First-principles data

compound; symmetry; functional; electron effective mass [m_e]
CdF8Sr3; C2/m, #12; PBE+D3; 0.67